Calculations on Be₂Sb₂O₇ [P1̄, #2] with HSE06 hybrid DFT yield a theoretical direct gap Eg^dir of 3.15 eV. Calculations on Ca₈SnO₁₀ [Pmma, #51] (NSP calculation) with r2SCAN meta-GGA yield a theoretical direct gap Eg^dir of 2.75 eV. Calculations on K7LiSi8 [Pa-3] with HSE06 hybrid DFT yield a theoretical direct gap Eg^dir of 2.35 eV. Calculations on NbO(SeO₃)F [P2₁/c, #14] with r²SCAN+rVV10 yield a theoretical direct gap Eg^dir of 3.97 eV. Calculations on HfNb₂O₇ [Ima2, #46] with r²SCAN+rVV10 yield a theoretical direct gap Eg^dir of 3.03 eV. Calculations on Mg5Fe3H20 [I-4] with r2SCAN meta-GGA yield a theoretical direct gap Eg^dir of 2.48 eV. With r²SCAN+U, we obtain for NiCoScF₇ [P2₁/c, #14] a theoretical direct gap Eg^dir of 3.93 eV. Calculations on TiTcO₄ [P4̄2₁m, #113] with HSE06 hybrid DFT yield a theoretical direct gap Eg^dir of 2.28 eV. Calculations on zinc thiogallate [Imma, #74] with HSE06 hybrid DFT yield a theoretical direct gap Eg^dir of 0.61 eV. With HSE06 hybrid DFT, we obtain for SrCaS₂ [P4/nmm, #129] a theoretical direct gap Eg^dir of 3.42 eV. Calculations on Hf₂SiN₄ [Imma, #74] with r2SCAN meta-GGA yield a theoretical direct gap Eg^dir of 0.33 eV. With r²SCAN+U, we obtain for CuCd₃O₄ [P4̄m2, #115] a theoretical direct gap Eg^dir of 0.51 eV.